{"compound": "Sr₂AgIn₃Sn₄", "space_group": "#115", "method": "r2SCAN", "principal EFG component V_zz at the Sr site [×10²¹ V/m²]": -0.81, "(V_xx − V_yy)/V_zz at the Sr site": 0.71, "absolute value of eQV_zz/h at the strontium nucleus [MHz]": 6.01, "frequency of the uppermost Sr NQR line [MHz]": 0.959, "principal EFG component V_zz at the Ag site [×10²¹ V/m²]": -2.29, "(V_xx − V_yy)/V_zz at the Ag site": 0.00}
{"compound": "WF₅", "space_group": "#15", "method": "r2SCAN+U+rVV10", "principal EFG component V_zz at the W site [×10²¹ V/m²]": 44.5, "(V_xx − V_yy)/V_zz at the W site": 0.94}
{"compound": "Ti₄FeCu", "space_group": "#123", "method": "r2SCAN", "principal EFG component V_zz at the Fe site [×10²¹ V/m²]": 0.90, "(V_xx − V_yy)/V_zz at the Fe site": 0.00, "principal EFG component V_zz at the Cu site [×10²¹ V/m²]": -3.69, "(V_xx − V_yy)/V_zz at the Cu site": 0.00, "absolute value of eQV_zz/h at the copper nucleus [MHz]": 19.6, "frequency of the uppermost Cu NQR line [MHz]": 9.82}
{"compound": "NaSrAs", "space_group": "#189", "method": "r2SCAN+rVV10", "principal EFG component V_zz at the Na site [×10²¹ V/m²]": -0.48, "(V_xx − V_yy)/V_zz at the Na site": 0.59, "absolute value of eQV_zz/h at the sodium nucleus [MHz]": 1.20, "frequency of the uppermost Na NQR line [MHz]": 0.633, "principal EFG component V_zz at the Sr site [×10²¹ V/m²]": 5.67, "(V_xx − V_yy)/V_zz at the Sr site": 0.08}
{"compound": "Fr₂LiPuBr₆", "space_group": "#225", "method": "r2SCAN+U", "principal EFG component V_zz at the Fr site [×10²¹ V/m²]": -0.044, "(V_xx − V_yy)/V_zz at the Fr site": 0.00, "principal EFG component V_zz at the Li site [×10²¹ V/m²]": -0.015, "(V_xx − V_yy)/V_zz at the Li site": 0.00, "absolute value of eQV_zz/h at the lithium nucleus [MHz]": 0.014, "frequency of the uppermost Li NQR line [MHz]": 0.007}
{"compound": "MgMnB4", "space_group": "Cmmm", "method": "r2SCAN", "principal EFG component V_zz at the Mg site [×10²¹ V/m²]": 0.41, "(V_xx − V_yy)/V_zz at the Mg site": 0.06, "absolute value of eQV_zz/h at the magnesium nucleus [MHz]": 1.95, "frequency of the uppermost Mg NQR line [MHz]": 0.584, "principal EFG component V_zz at the Mn site [×10²¹ V/m²]": 4.40, "(V_xx − V_yy)/V_zz at the Mn site": 0.25}
{"compound": "NiMnS₄", "space_group": "#74", "method": "r2SCAN", "principal EFG component V_zz at the Ni site [×10²¹ V/m²]": -0.46, "(V_xx − V_yy)/V_zz at the Ni site": 0.19, "absolute value of eQV_zz/h at the nickel nucleus [MHz]": 1.79, "frequency of the uppermost Ni NQR line [MHz]": 0.901, "principal EFG component V_zz at the Mn site [×10²¹ V/m²]": -1.02, "(V_xx − V_yy)/V_zz at the Mn site": 0.94}
{"compound": "C₁₅H₁₁FO", "space_group": "#2", "method": "r2SCAN+rVV10", "principal EFG component V_zz at the O site [×10²¹ V/m²]": -17.3, "(V_xx − V_yy)/V_zz at the O site": 0.13, "absolute value of eQV_zz/h at the oxygen nucleus [MHz]": 10.7, "frequency of the uppermost O NQR line [MHz]": 3.21, "principal EFG component V_zz at the F site [×10²¹ V/m²]": 27.0, "(V_xx − V_yy)/V_zz at the F site": 0.19}